First-principles data

| Crystal | Space group | System | Method | Remark | Result |
|---|---|---|---|---|---|
| nickel tungstate | P2/c, monoclinic | +3% biaxial (100) strain at constant perpendicular cell length | HSE06 | not the ground state | ⟨dNN⟩ 1.886 angstrom; smallest first-neighbour distance of tungsten 1.796 angstrom; longest W bond length in the first coordination shell 2.154 angstrom |
| Li2Ba2ZrS5 | C2/m | +1% biaxial strain in the (001) plane, other dimensions held | r2SCAN | - | ⟨dNN⟩ 2.563 angstrom; smallest first-neighbour distance of zirconium 2.536 angstrom; longest Zr bond length in the first coordination shell 2.678 angstrom |